{"compound": "Ti6Mo2Cu3Ni", "space_group": "I4mm", "method": "DFT (LDA)", "remark": "doubtful: it includes the strain energy of another functional's geometry", "mixing enthalpy with respect to P4/mmm Ti3MoCu2 and P4/mmm Ti3MoNi2 [meV/atom]": 2.670}